Simulation summary

PET-OMat-S+D3(BJ) (machine-learned potential) gives LaLuO3 (space group P-6m2) an elastic constant C44 of 22.43 GPa, a Poisson's ratio (Hill average) of 0.360, a longitudinal speed of sound in a polycrystal of 4.995 km/s, a transverse speed of sound in a polycrystal of 2.333 km/s and an elastic Debye temperature of 289.6 K.